At the DFT (LDA) level, CuPt₅ in Cmmm, no. 65 (in the unit cell of Pt₅Au) shows a density of states within about 0.2 eV of the Fermi level of 1.148 states/eV per atom.